Computed values

optB88-vdW run on TaNb₂C₃ in No. 38 finished: density of electronic states g(E) within roughly 0.2 eV on either side of the Fermi level = 0.813 states/eV per atom